DFT results

formula & symmetry & method & remark & energy of mixing from AgSb3Te4 and AgBi3Te4 in the I4/mmm structure [meV/atom] \\
\hline
AgBiSb₂Te₄ & I4/mmm & OFR2 & doubtful: it includes the strain energy of another functional's geometry & -1.355 \\